Computed values

| crystal | case | functional | remark | result |
|---|---|---|---|---|
| an O vacancy near the interface of HfSiO4 on Si(001) | 4.0 Å into the amorphous HfSiO4 from interface 1, the upper (001) face of Si against HfSiO4, at a site bonded to 2 Hf + 1 Si | DFT-HSE06 | one site in one model; this method missed its lab check | +1/0 CTL with respect to the VBM of Si 0.93 eV; thermodynamic transition level (+1/0), energy below the conduction band minimum of Si 0.20 eV; defect level (+1/0) above E_V of a-HfSiO₄ 3.79 eV; (+1/0) charge transition level below the CBM of amorphous HfSiO₄ 2.11 eV |
| P on Si's site with added H near the interface of Si4O5N2 on Si(001) | 1.0 Å into the Si from interface 1 | DFT-HSE06 | one site in one model; one charge is only metastable; this method missed its lab check | +1/0 CTL with respect to the VBM of Si -0.15 eV |
| interstitial H near the interface of SiO2 on Si(111) | 0.8 Å into the Si from interface 1, bonded to 2 Si at charge +1, bonded to 1 Si at charge -1 | DFT-r2SCAN | one site in one model; a metastable level in HSE06; its depth differs with its charge; the same calculation in HSE06 missed its lab check | 0/-1 CTL with respect to the VBM of Si 0.63 eV |